Computed values

Calculations on tetragonal TiFeN in P4/nmm (90-degree spiral spin configuration) with HSE06 hybrid DFT (remark: doubtful) yield a total energy with respect to the ferromagnetically initialised state of 409.0 meV per Fe atom.

With SCAN+rVV10, we obtain for FeCuAl in P4/nmm (spins up-up-down-down) (remark: doubtful) a total energy with respect to the ferromagnetically initialised state of 196.2 meV per Fe atom.

Calculations on orthorhombic CuFeCoSnGe in Pmma (90-degree spiral spin configuration) with HSE06 hybrid DFT (remark: doubtful) yield a total energy with respect to the ferromagnetically initialised state of 63.30 meV per Fe atom.

With HSE06 hybrid DFT, we obtain for monoclinic Fe2Pt3Pd2 in C2/m (UUD spin structure) (remark: doubtful) a total energy with respect to the ferromagnetically initialised state of 153.2 meV per Fe atom.

Calculations on hexagonal NaFeH3 in P63/mmc (udud magnetic order) with GGA-PBEsol (remark: doubtful) yield a total energy with respect to the ferromagnetically initialised state of 79.76 meV per Fe atom.

With GGA-PBEsol, we obtain for tetragonal MgFeSn in P4/nmm (up-up-down-down antiferromagnetic order) (remark: doubtful) a total energy with respect to the ferromagnetically initialised state of 33.46 meV per Fe atom.

Calculations on TiFeIrZn in F-43m (spins up-up-down-down) with HSE06 hybrid DFT (remark: doubtful) yield a total energy with respect to the ferromagnetically initialised state of -257.5 meV per Fe atom.

With rev-vdW-DF2, we obtain for FeBi2 in I4/mcm (spins up-down-up-down) (remark: doubtful) a total energy with respect to the ferromagnetically initialised state of 205.2 meV per Fe atom.

With r2SCAN+D3(BJ), we obtain for TaFeTe2 in P3m1 (spins 120° spiral) (remark: doubtful) a total energy with respect to the ferromagnetically initialised state of -28.11 meV per Fe atom.

Calculations on cubic MgFe3O4 in Pm-3m (120° spin structure) with GGA-PBEsol (remark: doubtful) yield a total energy with respect to the ferromagnetically initialised state of 157.8 meV per Fe atom.

Calculations on orthorhombic Fe2AlB2 in Cmmm (UUD spin structure) with r2SCAN meta-GGA (remark: doubtful) yield a total energy with respect to the ferromagnetically initialised state of 137.4 meV per Fe atom.

With DFT-LDA, we obtain for rhombohedral Zr2FeAl3 in R-3m (up-up-down-down antiferromagnetic order) (remark: doubtful) a total energy with respect to the ferromagnetically initialised state of 0.916 meV per Fe atom.